formula & space group & theory & result \\
\hline
orthorhombic BaPdScSe$_3$ (barium palladium scandium selenide) & No. 62 & r²SCAN+rVV10 & ρλ along the worst axis 739 ×10⁻¹⁶ Ω m² \\
trigonal Sr$_3$Mn$_2$RhO$_9$ (strontium manganese rhodium oxide) & No. 164 & r²SCAN+U & ρλ along the worst axis 39.0 ×10⁻¹⁶ Ω m²; transport spin polarization P$_t$ 37 % \\